DFT results

Ga2Al4P3As3 (P3m1, no. 156) by PET-MAD-S 1.6 (machine-learned potential) => bulk modulus K 74 GPa
CsTlK2I4 (P2/m, no. 10) by r2SCAN meta-GGA => ΔH_f -1.6 eV atom⁻¹
Mg3AgGa2Al3 (P-62m) by GGA-PBEsol => lowest zone-center optical phonon frequency (negative if imaginary) 96.60 cm-1, ρ_ab (phonon-limited, 300 K) 11.13 μΩ cm, phonon-limited resistivity along the c axis at 300 K 8.598 μΩ cm, λ_ep 0.398, mean free path l_e of conduction electrons at 300 K 12.30 nm
Zr2V3Mn (R-3m) by PET-OMat-S (machine-learned potential) => single-crystal elastic constant C44 35.26 GPa, Poisson's ratio (Voigt–Reuss–Hill average) 0.367, polycrystalline P-wave velocity 5.363 km/s, shear sound speed (polycrystalline) 2.456 km/s, Debye temperature (elastic) 327.2 K
ordered Sn0.2Ge0.8 (Imma, no. 74), (100) plane strained biaxially by +1.2% by HSE06 hybrid DFT => strain energy E_s 3.314 meV atom⁻¹, avg. in-plane stress (+ = tension) 1.673 GPa
NbV2C (Cmcm, no. 63) by mBEEF (remark: doubtful: it includes the strain energy of another functional's geometry) => ΔH_f -0.4 eV atom⁻¹
InGa6P7 (Imm2, no. 44) by HSE06 hybrid DFT => ΔH_f -0.5 eV atom⁻¹
rock-salt ZrN (Fm-3m, no. 225) by rSCAN => DOS within ~0.2 eV of E_F 0.322 states/eV per atom, average Fermi velocity 10.51 10⁵ m/s
Ni8SnGe (C2/m), on the lattice of Pd8SnGe by MACE-MPA-0 (machine-learned potential) (remark: without LO-TO splitting) => highest-frequency Γ mode without LO–TO splitting 208 cm-1
GeSnSTe (C2/m, no. 12) by SevenNet-l3i5 (machine-learned potential) => volume 26 A^3/atom
CdPSeS2 (C2/m, no. 12) by rVV10 => lowest zone-center optical phonon frequency (negative if imaginary) 13.60 cm-1
BaCaMo4O8 (Amm2, no. 38), ε_[001] = +3.6%, uniaxial by HISS+SOC => calculated band gap 0.0 eV
MgHf2Sn (P4/mmm, no. 123) by PET-MAD-S 1.6 (machine-learned potential) => arithmetic mean of the Voigt and Reuss shear moduli 52.65 GPa, Young's modulus (Voigt–Reuss–Hill average) 132.4 GPa, single-crystal elastic constant C11 138.9 GPa, single-crystal elastic constant C12 79.81 GPa, single-crystal elastic constant C13 60.42 GPa, single-crystal elastic constant C33 139.3 GPa
In2O3 (Pbcn), -1.5% uniaxial strain along [010] by sX-LDA => calculated direct band gap 2.349 eV; vs measured: unstrained In2O3 (Ia-3): band gap 2.6 eV
Hf2WB2 (P4/mbm, no. 127) by HISS+SOC => calculated band gap 0.0 eV
2H-SnS2, strained +2.25% in shear between [0001] and [11-20] by HSE06+D3 => lowest zone-center optical phonon frequency (negative if imaginary) 205.4 cm-1